Calculated properties

With rev-vdW-DF2, we obtain for the reaction Cu(hfac)(cod)* → Cu(cyclo[CH2CH2CHCHCH2CHCHCH])(hfac)* + H* on Al-terminated θ-CuAl2(001) precovered with 13.7 H per nm² (1.83 nm² cell, cod: 1,5-cyclooctadiene, hfac: hexafluoroacetylacetonate) (remark: this method missed its lab check on clean surfaces' barriers; the surface itself rearranges; the layer rearranges into a higher form than its reference, and a lower one may exist; an adsorbed state may be short-lived; it may split as it lands; may include a further rebuilding of the surface) an activation barrier relative to the adsorbed reactant of 1.92 eV.

With optB86b-vdW, we obtain for a bilayer of GaSe-type GaInS2 (S-Ga-In-S from the bottom) on HfSe2 in AbC CaaC stacking (sites lettered from the bottom, anions in capitals, strained to a common lattice) (remark: not checked against measurements) an electrostatic potential difference (vacuum above minus vacuum below) of -237.0 mV.

Calculations on the etch step (*O)3SiF + HF(g) + NH3(g) → (*O)2SiF2 + *OH + NH3(g) (HF breaking the Si-O back bond, with NH3 as the proton's relay) on amorphous SiO2 with 1.4 free OH per nm² (at the Si that starts bonded to F at 1.58, O at 1.63, O at 1.63 and O at 1.65 Å, whose 1.65 Å bond breaks, 1.45 nm² cell) with r2SCAN+rVV10 (remark: one patch of a glass that a learned potential made; one site of one small amorphous model; the saddle covers only a later part of the step; the surface is metastable, as it has a lower form) yield a Si-F distance at the transition state (a bond that the reaction forms) of 1.64 Å, a N-H distance at the transition state (a bond that the reaction forms) of 1.03 Å, a O-H distance at the transition state (a bond that the reaction forms) of 1.50 Å, a scissile F–H bond length in the transition structure of 2.59 Å, a scissile N–H bond length in the transition structure of 1.11 Å and a scissile Si–O bond length in the transition structure of 2.17 Å.

With dielectric-dependent range-separated hybrid r2SCAN, we obtain for Cr_Mo in free-standing monolayer 2H-MoS₂ (remark: a charge is only barely stable; such values missed their lab check) a trap level E_t − E_v (+/0) of 0.12 eV, a trap depth E_c − E_t (+/0) of 2.63 eV and a (+1/0) charge transition level relative to the vacuum level of -6.54 eV.

With rev-vdW-DF2//r2SCAN+rVV10, we obtain for the etch step (*Si)SiCl3 + Cl(g) → *Si• + SiCl4(g) (Cl• breaking the last Si-Si back bond; once the site has reacted with 2 HCl) on Si(100)-(2×1):H with one H on each dimer atom (1.18 nm² cell) (remark: r2SCAN+rVV10 missed its lab check on barriers; a barrierless path may exist; semilocal DFT tends to lower or remove radicals' barriers; the path was followed in a higher electronic state; without the halogen atom's spin-orbit coupling) a transition-state energy vs. reactants at infinite separation of -0.28 eV.

With DD-PBE0 on HSE06 geometries, we obtain for the H–La complex (Hᵢ–La_Al) in alpha-Al₂O₃ (charge 0, spin 1/2, about C1 symmetry, nucleus: O with 3 Al at 1.82 to 1.94 Å, 1 H at 1.97 Å and 1 La at 2.15 Å, 1.97 Å from the atom with the most spin) (remark: this charge is never the stable one) a ¹⁷O hyperfine coupling (A_xx + A_yy + A_zz)/3 of -51.8 MHz, an axial component of the ¹⁷O hyperfine tensor, (A∥ − A_iso)/2 of -8.60 MHz, a ¹⁷O NQCC of 3.79 MHz and a Voronoi spin population of the atom of 0.048 electrons.

With optB88-vdW//rev-vdW-DF2, we obtain for SiH2I2 adsorbed on Si-terminated NiSi2(111) precovered with 6.1 I per nm² (1.15 nm² cell) (remark: the same calculation in rev-vdW-DF2 missed its lab check on clean surfaces) an E_ads (negative if bound) of -0.67 eV and a weakening of adsorption relative to the clean surface (positive if weaker) of -0.02 eV.

With LAK with a full core hole on r2SCAN geometries, we obtain for an O atom (of a hydroxyl; neighbours Ga at 1.93 Å (which has 4 O), In at 2.33 Å (6 O), In at 2.60 Å (6 O); H at 0.973 Å; 0.97 Å from the defect) at interstitial H (charge +1; as a hydroxyl; nearest metals Ga at 2.4 Å, Zn at 2.7 Å, In at 2.7 Å, Ga at 2.8 Å and In at 3.2 Å) in amorphous indium gallium zinc oxide with an atomic ratio of In:Ga:Zn = 3:2:1 (remark: such values missed their lab check; a learned potential made the glass) an O K-edge XAS onset shift vs. the same atom in the defect-free structure of 2.02 eV and a shift of the intensity-weighted mean energy of the O K-edge absorption vs. the same atom with the defect absent of 0.78 eV.